Computed values

Formula; Symmetry; Case; Functional; Remark; Result
ZB GaAs; -; osmium dopant on a gallium site, total magnetization (μB): 0 for q = +1, 1 for q = 0; r2SCAN + one-dimensional multiphonon theory with HSE06 coupling; "other routes probably dominate; such values missed their lab check badly, and real capture can be far faster"; hole capture cross-section σp at 300 K via direct multiphonon emission, defect charge q = 0 before capture 5.3e-20 cm²
α-quartz SiO2; P3221; C on O's site next to interstitial Cu, net spin 1 μB at charge 0 and 0 μB at charge -1, in a metastable form at charge -1; r2SCAN + one-dimensional multiphonon theory with HSE06 coupling; "depends on where the coupling is taken; such values missed their lab check badly, and real capture can be far faster"; direct NMP electron capture cross section, 300 K, charge state 0 7.1e-17 cm²
wurtzite ZnO; P63mc; Au on Zn's site, net spin 1 μB at charge +2 and 0 μB at charge +1; r2SCAN + one-dimensional multiphonon theory with HSE06 coupling; "one charge would lose its carrier to a band; depends on the cell's size; from an extrapolated curve; other routes probably dominate; such values missed their lab check badly, and real capture can be far faster"; direct NMP electron capture cross section, 300 K, charge state +2 5.6e-23 cm²
rhombohedral LaAlO3; -; iron dopant on an aluminum site, total magnetization (μB): 3 for q = +2, 2 for q = +1; HISS + one-dimensional multiphonon theory with HSE06 coupling; "the spin is unsure; such values missed their lab check badly, and real capture can be far faster"; hole capture cross-section σp at 300 K via direct multiphonon emission, defect charge q = +1 before capture 6.3e-18 cm²
ZrSiO4; I41/amd; interstitial H, net spin 0 μB at charge +1 and 1 μB at charge 0; r2SCAN + one-dimensional multiphonon theory with HSE06 coupling; "one charge is never the lowest (negative U); from an extrapolated curve; near or past the s-wave limit, so it only shows fast capture; such values missed their lab check badly, and real capture can be far faster"; direct NMP electron capture cross section, 300 K, charge state +1 1.1e-14 cm²
4H-SiC; No. 186; vacancy–phosphorus defect pair (V_Si–P_Si), hk configuration on Si sites, total magnetic moment 2 μ_B for q = -1 and 1 μ_B for q = -2; DD-r2SCAN + one-dimensional multiphonon theory with HSE06 coupling; "from an extrapolated curve; such values missed their lab check badly, and real capture can be far faster"; direct NMP electron capture cross section, 300 K, charge state -1 1.5e-21 cm²
monoclinic ZrO2; No. 14; platinum dopant on a zirconium site, total magnetization (μB): 2 for q = +2, 1 for q = +1; HISS + one-dimensional multiphonon theory with HSE06 coupling; "the same atoms are lower as another defect; the host also self-traps holes; other routes probably dominate; such values missed their lab check badly, and real capture can be far faster"; hole capture cross-section σp at 300 K via direct multiphonon emission, defect charge q = +1 before capture 2.1e-19 cm²
sapphire (Al2O3); -; cobalt dopant on an aluminum site, total magnetic moment 0 μB for q = 0 and 1 μB for q = -1, metastable configuration at q = -1; r2SCAN + one-dimensional multiphonon theory with HSE06 coupling; "a lower electronic state was found; from an extrapolated curve; such values missed their lab check badly, and real capture can be far faster"; direct NMP electron capture cross section, 300 K, charge state 0 6.9e-23 cm²
baddeleyite-type HfO2; -; aluminum–aluminum defect pair (Al_Hf–Al_Hf), total magnetic moment 1 μB for q = -1 and 0 μB for q = -2, metastable configuration at q = -1; DD-r2SCAN + one-dimensional multiphonon theory with HSE06 coupling; "one charge is never the lowest (negative U); the host also self-traps holes; from an extrapolated curve; other routes probably dominate; such values missed their lab check badly, and real capture can be far faster"; hole capture cross-section σp at 300 K via direct multiphonon emission, defect charge q = -2 before capture 4.5e-16 cm²
β-Ga2O3; C2/m; Ca on Ga's site next to a vacancy of Ga, on the Ga site with 4 O neighbours at a mean 1.84 Å and the Ga site with 6 O neighbours at a mean 2.00 Å, net spin 0 μB at charge -2 and 1 μB at charge -3, in a metastable form at charge -2; HISS + one-dimensional multiphonon theory with HSE06 coupling; "one charge is never the lowest (negative U); may be a broken-symmetry spin state; the pair isn't bound at some charges; an unsure charge correction; the carrier's state changes on the way, so the curve is extrapolated; from an extrapolated curve; such values missed their lab check badly, and real capture can be far faster"; direct NMP electron capture cross section, 300 K, charge state -2 7.6e-23 cm²
InGaZnO4; No. 10; vacancy on the zinc sublattice, cation-ordered structure, total magnetic moment 0 μB for q = 0 and 1 μB for q = -1, metastable configuration at q = 0; HSE06 + one-dimensional multiphonon theory; "one charge is never the lowest (negative U); may be a broken-symmetry spin state; the carrier's state changes on the way, so the curve is extrapolated; the carrier changes its orbital on the way; from an extrapolated curve; other routes probably dominate; such values missed their lab check badly, and real capture can be far faster"; "direct NMP electron capture cross section, 300 K, charge state 0 1.6e-24 cm²; direct NMP electron capture cross section, 450 K, charge state 0 1.7e-23 cm²; Cn (300 K, direct multiphonon capture, defect charge q = 0 before capture) 3.8e-17 cm³/s"
rutile TiO2; No. 136; iridium dopant on a titanium site, total magnetization (μB): 2 for q = +1, 1 for q = 0; HISS + one-dimensional multiphonon theory with HSE06 coupling; "depends on the cell's size; the host also self-traps holes; depends on where the coupling is taken; such values missed their lab check badly, and real capture can be far faster"; hole capture cross-section σp at 300 K via direct multiphonon emission, defect charge q = 0 before capture 3.3e-18 cm²
diamond cubic Si; Fd-3m; Sb on Si's site next to Te on Si's site, net spin 0 μB at charge +1 and 1 μB at charge 0; HISS + one-dimensional multiphonon theory with HSE06 coupling; "it has rearranged away from the named sites; depends on the cell's size; from an extrapolated curve; near or past the s-wave limit, so it only shows fast capture; such values missed their lab check badly, and real capture can be far faster"; direct NMP electron capture cross section, 300 K, charge state +1 2.8e-13 cm²
B1 MgO; -; vacancy on the oxygen sublattice, total magnetization (μB): 1 for q = +1, 0 for q = 0; HISS + one-dimensional multiphonon theory with HSE06 coupling; "other routes probably dominate; such values missed their lab check badly, and real capture can be far faster"; direct NMP electron capture cross section, 300 K, charge state +1 5.3e-19 cm²
α-BeO; -; lithium dopant on a beryllium site, total magnetization (μB): 2 for q = +1, 1 for q = 0; DD-r2SCAN + one-dimensional multiphonon theory with HSE06 coupling; "from an extrapolated curve; such values missed their lab check badly, and real capture can be far faster"; hole capture cross-section σp at 300 K via direct multiphonon emission, defect charge q = 0 before capture 1e-15 cm²
beta-Si3N4; -; titanium–magnesium defect pair (Ti_Si–Mg_Si), total magnetic moment 0 μB for q = 0 and 1 μB for q = -1, metastable configuration at q = -1; r2SCAN + one-dimensional multiphonon theory with HSE06 coupling; "the spin is unsure; one vibration describes it poorly; the carrier changes its orbital on the way; the carrier moves to other atoms on the way, and a lower barrier may exist; such values missed their lab check badly, and real capture can be far faster"; direct NMP electron capture cross section, 300 K, charge state 0 8.1e-21 cm²
tetragonal SrTiO3; I4/mcm; Rh on Ti's site, net spin 2 μB at charge +1 and 1 μB at charge 0; r2SCAN + one-dimensional multiphonon theory with HSE06 coupling; "the carrier changes its orbital on the way; depends on the cell's size; may include a distortion of the host itself; from an extrapolated curve; near or past the s-wave limit, so it only shows fast capture; such values missed their lab check badly, and real capture can be far faster"; hole capture cross-section σp at 300 K via direct multiphonon emission, defect charge q = 0 before capture 2e-14 cm²
wurtzite GaN; No. 186; indium–iron defect pair (In_Ga–Fe_Ga), total magnetic moment 5 μB for q = 0 and 4 μB for q = -1, metastable configuration at q = -1; r2SCAN + one-dimensional multiphonon theory with HSE06 coupling; "one charge would lose its carrier to a band; such values missed their lab check badly, and real capture can be far faster"; direct NMP electron capture cross section, 300 K, charge state 0 7.6e-21 cm²
cassiterite (SnO2); -; molybdenum dopant on a tin site, total magnetization (μB): 1 for q = +1, 2 for q = 0; HISS + one-dimensional multiphonon theory with HSE06 coupling; "other routes probably dominate; such values missed their lab check badly, and real capture can be far faster"; direct NMP electron capture cross section, 300 K, charge state +1 4.3e-20 cm²
HfZrO4; Pc; Au on Hf's site, net spin 1 μB at charge -4 and 0 μB at charge -5, in a metastable form at charge -4; r2SCAN + one-dimensional multiphonon theory with HSE06 coupling; "one charge is never the lowest (negative U); it has rearranged away from the named sites; an unsure charge correction; the repulsion is overstated; such values missed their lab check badly, and real capture can be far faster"; direct NMP electron capture cross section, 300 K, charge state -4 1.2e-22 cm²
hexagonal La2O3; P-3m1; C on O's site, net spin 0 μB at charge +4 and 1 μB at charge +3, in a metastable form at charge +4; r2SCAN + one-dimensional multiphonon theory with HSE06 coupling; "one charge is never the lowest (negative U); from an extrapolated curve; other routes probably dominate; such values missed their lab check badly, and real capture can be far faster"; direct NMP electron capture cross section, 300 K, charge state +4 3.9e-18 cm²
wurtzite AlN; P63mc; Ir on Al's site, net spin 2 μB at charge 0 and 3 μB at charge -1; HSE06 + one-dimensional multiphonon theory; "depends on where the coupling is taken; such values missed their lab check badly, and real capture can be far faster"; "direct NMP electron capture cross section, 300 K, charge state 0 1.8e-18 cm²; direct NMP electron capture cross section, 150 K, charge state 0 2.5e-19 cm²; direct NMP electron capture cross section, 450 K, charge state 0 9.4e-18 cm²; Cn (300 K, direct multiphonon capture, defect charge q = 0 before capture) 3.9e-11 cm³/s; apparent activation energy for thermally activated electron capture, from σn(T) near 300 K, capture at charge 0 0.10 eV"
cubic Y2O3; No. 206; copper dopant on an yttrium site, on Y bonded to 6 O at 2.28 Å on average, magnetization 1 μB per cell at charge -1 and 0 μB per cell at charge -2; HSE06 + one-dimensional multiphonon theory; "it has rearranged away from the named sites; the host also self-traps holes; other routes probably dominate; depends on where the coupling is taken; such values missed their lab check badly, and real capture can be far faster"; "hole capture cross-section σp at 300 K via direct multiphonon emission, defect charge q = -2 before capture 7.8e-21 cm²; hole capture cross-section σp at 150 K via direct multiphonon emission, defect charge q = -2 before capture 2.7e-22 cm²; hole capture cross-section σp at 450 K via direct multiphonon emission, defect charge q = -2 before capture 1.7e-19 cm²; hole capture coefficient Cp at 300 K by direct multiphonon capture, initial charge state -2 5.4e-14 cm³/s; activation energy of the hole capture cross section near 300 K for charge state -2 0.18 eV"
zinc blende InP; -; antimony dopant on an indium site, total magnetization (μB): 0 for q = +2, 1 for q = +1; HSE06 + one-dimensional multiphonon theory; "other routes probably dominate; depends on where the coupling is taken; such values missed their lab check badly, and real capture can be far faster"; "hole capture cross-section σp at 300 K via direct multiphonon emission, defect charge q = +1 before capture 4.7e-22 cm²; hole capture cross-section σp at 150 K via direct multiphonon emission, defect charge q = +1 before capture 5.5e-24 cm²; hole capture cross-section σp at 450 K via direct multiphonon emission, defect charge q = +1 before capture 7.5e-21 cm²; hole capture coefficient Cp at 300 K by direct multiphonon capture, initial charge state +1 6.6e-15 cm³/s; activation energy of the hole capture cross section near 300 K for charge state +1 0.18 eV"